Calculated properties

wolframite-type MgWO4 (P2/c), Fe on Mg's site by r²SCAN with HSE06 band edges (remark: further charges may be stable) → PL band width W(300 K) for hole capture by the 0 state 0.57 eV
CdHg2S2Se (Cmc2_1), (110) surface, terminated by HgCdSeS over Hg2S2 by r²SCAN+rVV10 → tensile surface stress τ averaged over in-plane directions 0.3 N/m
ordered AgAlTe1.5S0.5 (C2), (110) surface, terminated by Te over Al, Te and Al, from the bulk band edges by HSE06 hybrid DFT → electron affinity (EA) 3.82 eV
ErFe2Ge2 (I4/mmm), (001) surface, terminated by half a layer of Er over Ge by r2SCAN meta-GGA (remark: 4f moments left out) → site-projected magnetic moment of the outermost Fe atoms 2.74 μ_B
Ba2Fe2N3 (Cmce), (110) surface, ending in N over Ba by r2SCAN meta-GGA → E_vac − EF 2.52 eV
Ba3CaO9Ru2 (P-3m1), (01-12) surface, terminated by half a layer of O over BaRu by r2SCAN meta-GGA → calculated surface gap 0.40 eV
tellurite (O2Te), Sn_Te by r²SCAN+rVV10 with HSE06 band edges (remark: further charges may be stable) → ZPL (h⁺ capture at q = -2) 2.30 eV, relaxation energy for hole capture in charge state -2 1.00 eV, average phonon energy ⟨ħω⟩ for hole trapping at a defect of charge -2 47 meV, lower bound on the Huang–Rhys factor S for hole capture in charge state -2 21.3, classical hole capture barrier (q = -2) 0.43 eV, luminescence band maximum for radiative capture of a hole by the defect with charge -2 1.30 eV
AsCa3Cl3 (Pm-3m), Va_Ca by HSE06 hybrid DFT (remark: further charges may be stable) → (2-/-) level relative to the valence band maximum 1.16 eV, (2-/-) level's depth below the conduction band minimum 1.57 eV
MgCdSn2As4 (I-4), Sb on Sn's site, site 2d at 0 0.5 0.75, in the growth that favours it most by r²SCAN+rVV10 with HSE06 band edges → ΔEf(q = +1) with the Fermi energy at the VBM 0.12 eV, ΔEf(q = 0) with the Fermi energy at the VBM 0.96 eV
AsBiTe3 (P2_1/m), (100) surface, terminated by Te over AsTe, from the bulk band edges by r²SCAN+rVV10 → ionization potential 5.19 eV
diamond-cubic Ge, (Va_Ge + B_Ge) complex by HSE06 hybrid DFT → complex binding energy (> 0 is attractive) for p-type limit, EF = Ev 0.12 eV, complex binding energy (> 0 is attractive) for EF = Ev + Eg/2 -0.29 eV, complex binding energy (> 0 is attractive) for n-type limit, EF = Ec -0.77 eV, complex binding energy (> 0 is attractive) for neutral pair from neutral constituents 0.12 eV
MnPt8 (I4/mmm), (301) surface, ending in MnPt8 over MnPt8 by r2SCAN meta-GGA → Pt surface-atom displacement along the outward normal, referenced to the slab center -0.01 Å, Mn surface-atom displacement along the outward normal, referenced to the slab center 0.06 Å
BiCuSF2 (Cmcm), (100) surface, ending in BiCuSF2 over BiCuSF2, from the bulk band edges by r2SCAN meta-GGA → ionization potential 5.71 eV
NiPd2Te6 (P-31m) by r²SCAN+rVV10 → volume 23.9 Å3/atom
Cu2GeHgS2Te2 (Fmm2), (111) surface, terminated by Te over Cu by r2SCAN meta-GGA → E_vac − EF 5.32 eV
O3Te (R-3c), Sb_Te by r²SCAN with HSE06 band edges (remark: further charges may be stable) → (-/0) level relative to the valence band maximum 1.03 eV, (-/0) level's depth below the conduction band minimum 1.90 eV